Simulation summary

## MgZnO2 in space group Pmc2₁ doped to 1.3×10²¹ cm⁻³ with Ce on the Zn sublattice (6.25% of sites), atomically ordered alloy, neutral dopants on a regular lattice, r2SCAN cell of the dopant-free crystal, SOC off
TASK on r2SCAN geometries results
remark: not checked against measurements
Ce character of the CBM: 5.3 %
spin splitting at the bottom of the conduction band (E_minority − E_majority): 0.035 eV